Computed values

Zn2GePbP4 in I-4 by DFT (r2SCAN) => V/N 21.8 Å^3/atom